Calculations on Ir10TaTi (Pmmm) (+2% (001) biaxial strain) with r²SCAN yield an atomic volume of 14.9 Å³/atom.
With MACE-MPA-0 (machine-learned potential), we obtain for AgAsCu2O3S (Cm) an atomic volume of 14.6 Å³/atom.
With HSE06, we obtain for Rb5LiSbAs (R3m) an atomic volume of 39.7 Å³/atom.
Calculations on Cs4SeTe3 (Pm) with revTPSS yield an atomic volume of 44.2 Å³/atom.